DFT results

r²SCAN predicts that CuHg2AlTe4 (space group Pmn21) (-1% uniaxial strain along [100]) has an onset of strong absorption (10 per μm) of 1.839 eV, a reflectance at 589 nm of 38.72 %, a refractive index at 589 nm of 3.938, an extinction coefficient at 589 nm of 1.149, a refractive index at 193 nm of 1.552 and an extinction coefficient at 193 nm of 2.095.
HSE predicts that Mg5HgS4Se2 (space group P3m1) (-1.5% biaxial strain in the (11-20) plane) has an onset of strong absorption (10 per μm) of 4.334 eV, a reflectance at 589 nm of 14.58 %, a refractive index at 589 nm of 2.235, an extinction coefficient at 589 nm of 0.002, a refractive index at 193 nm of 2.840 and an extinction coefficient at 193 nm of 0.887.
GGA-PBEsol predicts that SrGe₃Te₄ (space group Pm) (lattice parameters set to BaGe₃Te₄ values) has an onset of strong absorption (10 per μm) of 0.940 eV, a reflectance at 589 nm of 55.62 %, a refractive index at 589 nm of 4.138, an extinction coefficient at 589 nm of 3.300, a refractive index at 193 nm of 1.135 and an extinction coefficient at 193 nm of 1.919.
HSE12 predicts that AgBC₄N₄ (space group P-43m) (+1.6% (001) biaxial strain) has an onset of strong absorption (10 per μm) of 6.639 eV, a reflectance at 589 nm of 4.803 %, a refractive index at 589 nm of 1.561, an extinction coefficient at 589 nm of 0.000, a refractive index at 193 nm of 2.014 and an extinction coefficient at 193 nm of 0.002.
HISS predicts that Kr (space group Fm-3m) has an onset of strong absorption (10 per μm) of 9.778 eV, a reflectance at 589 nm of 3.000 %, a refractive index at 589 nm of 1.419, an extinction coefficient at 589 nm of 0.000, a refractive index at 193 nm of 1.498 and an extinction coefficient at 193 nm of 0.000. As measured, Kr (solid, Fm-3m) has a refractive index of 1.367 (at 589 nm, 67 K).
evGW0@r2SCAN predicts that CuNbS₃ (space group R-3) has an onset of strong absorption (10 per μm) of 0.830 eV, a reflectance at 589 nm of 49.95 %, a refractive index at 589 nm of 2.899, an extinction coefficient at 589 nm of 2.823, a refractive index at 193 nm of 1.775 and an extinction coefficient at 193 nm of 1.572.
HSE predicts that NaCdF₃ (space group Pm-3m) has an onset of strong absorption (10 per μm) of 6.663 eV, a reflectance at 589 nm of 2.232 %, a refractive index at 589 nm of 1.351, an extinction coefficient at 589 nm of 0.000, a refractive index at 193 nm of 1.608 and an extinction coefficient at 193 nm of 0.022.
EV93 predicts that Ca₃CdO₄ (space group Pmmm) has an onset of strong absorption (10 per μm) of 4.033 eV, a reflectance at 589 nm of 12.19 %, a refractive index at 589 nm of 2.073, an extinction coefficient at 589 nm of 0.000, a refractive index at 193 nm of 2.127 and an extinction coefficient at 193 nm of 0.790.
r²SCAN predicts that CdBeZn₂S₄ (space group I-42m) has an onset of strong absorption (10 per μm) of 4.112 eV, a reflectance at 589 nm of 18.09 %, a refractive index at 589 nm of 2.481, an extinction coefficient at 589 nm of 0.000, a refractive index at 193 nm of 3.012 and an extinction coefficient at 193 nm of 1.751.
HSE gives Na3Ag3As2 (space group R-3m) (on the lattice of Na3Ag3Sb2) an onset of strong absorption (10 per μm) of 1.550 eV, a reflectance at 589 nm of 35.33 %, a refractive index at 589 nm of 3.747, an extinction coefficient at 589 nm of 0.801, a refractive index at 193 nm of 0.987 and an extinction coefficient at 193 nm of 1.571.
HSEsol predicts that Cs₂RbAsF₆ (space group Fm-3m) has an onset of strong absorption (10 per μm) of 5.767 eV, a reflectance at 589 nm of 5.219 %, a refractive index at 589 nm of 1.592, an extinction coefficient at 589 nm of 0.000, a refractive index at 193 nm of 1.684 and an extinction coefficient at 193 nm of 1.238.
DD-r2SCANH predicts that Ba₄Ga₆O₁₂S (space group I-43m) (lattice parameters set to Sr₄Ga₆O₁₂S values) has an onset of strong absorption (10 per μm) of 6.483 eV, a reflectance at 589 nm of 6.497 %, a refractive index at 589 nm of 1.684, an extinction coefficient at 589 nm of 0.000, a refractive index at 193 nm of 2.090 and an extinction coefficient at 193 nm of 0.121.
r²SCAN gives Cs₃TlF₆ (space group I4/mmm) an onset of strong absorption (10 per μm) of 5.321 eV, a reflectance at 589 nm of 4.688 %, a refractive index at 589 nm of 1.553, an extinction coefficient at 589 nm of 0.000, a refractive index at 193 nm of 1.520 and an extinction coefficient at 193 nm of 0.127.
HSE06+D3(BJ) gives TiZr₂S₅Se (space group Cm) an onset of strong absorption (10 per μm) of 1.897 eV, a reflectance at 589 nm of 37.02 %, a refractive index at 589 nm of 3.906, an extinction coefficient at 589 nm of 0.862, a refractive index at 193 nm of 2.242 and an extinction coefficient at 193 nm of 1.790.
GGA-PBEsol predicts that Ba₂Bi₂O₅ (space group Ima2) has an onset of strong absorption (10 per μm) of 2.524 eV, a reflectance at 589 nm of 23.06 %, a refractive index at 589 nm of 2.805, an extinction coefficient at 589 nm of 0.322, a refractive index at 193 nm of 1.921 and an extinction coefficient at 193 nm of 1.187.
r2SCAN+rVV10 predicts that Sn₃HfS₃Se₅ (space group P3m1) (+2% (0001) biaxial strain) has an onset of strong absorption (10 per μm) of 2.015 eV, a reflectance at 589 nm of 33.05 %, a refractive index at 589 nm of 3.606, a refractive index at 193 nm of 2.032 and an extinction coefficient at 193 nm of 2.458.
evGW@r2SCAN gives orthorhombic BaCu₂Se₂ an onset of strong absorption (10 per μm) of 2.299 eV, a reflectance at 589 nm of 29.30 %, a refractive index at 589 nm of 3.314, an extinction coefficient at 589 nm of 0.373, a refractive index at 193 nm of 2.380 and an extinction coefficient at 193 nm of 1.590.
TPSS gives 2H-AgAlO₂ (-1.2% (11-20) biaxial strain) an onset of strong absorption (10 per μm) of 2.964 eV, a reflectance at 589 nm of 20.57 %, a refractive index at 589 nm of 2.660, an extinction coefficient at 589 nm of 0.000, a refractive index at 193 nm of 0.907 and an extinction coefficient at 193 nm of 0.916.
r²SCAN predicts that zircon-type ScVO4 (space group I41/amd) (-1.2% uniaxial strain along [001]) has an onset of strong absorption (10 per μm) of 3.923 eV, a reflectance at 589 nm of 16.82 %, a refractive index at 589 nm of 2.390, an extinction coefficient at 589 nm of 0.000, a refractive index at 193 nm of 2.461 and an extinction coefficient at 193 nm of 1.389.
r²SCAN gives wadsleyite (Mg₂SiO₄) (space group Imma) (external pressure of 20 GPa) an onset of strong absorption (10 per μm) of 7.978 eV, a reflectance at 589 nm of 6.280 %, a refractive index at 589 nm of 1.669, an extinction coefficient at 589 nm of 0.000, a refractive index at 193 nm of 1.854 and an extinction coefficient at 193 nm of 0.014. Experiment gives Mg2SiO4 (beta, Imma) at ambient pressure a refractive index of 1.702 (mean index of birefringent phase).
r²SCAN gives Pb₃In₂O₆ (space group I4/mmm) an onset of strong absorption (10 per μm) of 2.635 eV, a reflectance at 589 nm of 23.12 %, a refractive index at 589 nm of 2.844, an extinction coefficient at 589 nm of 0.146, a refractive index at 193 nm of 2.279 and an extinction coefficient at 193 nm of 1.662.
r²SCAN predicts that Sr₂Ca₂AsBiO (space group I4mm) has an onset of strong absorption (10 per μm) of 2.368 eV, a reflectance at 589 nm of 28.29 %, a refractive index at 589 nm of 3.256, a refractive index at 193 nm of 1.266 and an extinction coefficient at 193 nm of 1.818.
optB88-vdW predicts that anatase TiO₂ (space group I4₁/amd) (-1.5% [100] uniaxial strain) has an onset of strong absorption (10 per μm) of 2.870 eV, a reflectance at 589 nm of 24.91 %, a refractive index at 589 nm of 2.992, an extinction coefficient at 589 nm of 0.000, a refractive index at 193 nm of 2.274 and an extinction coefficient at 193 nm of 1.282. When unstrained TiO2 (anatase, I41/amd) is measured, the refractive index is 2.5612 (at 589.3 nm).
r²SCAN gives LuPO4 (space group I41/amd) (on the lattice of LuSbO4) an onset of strong absorption (10 per μm) of 5.901 eV, a reflectance at 589 nm of 8.260 %, a refractive index at 589 nm of 1.807, an extinction coefficient at 589 nm of 0.000, a refractive index at 193 nm of 2.386 and an extinction coefficient at 193 nm of 0.542.